First-principles data

With SevenNet-l3i5 (machine-learned potential), we obtain for NbSSe [P6_3mc] (remark: doubtful: it includes the strain energy of another functional's geometry) a formation energy from the elements of -0.89 eV/atom.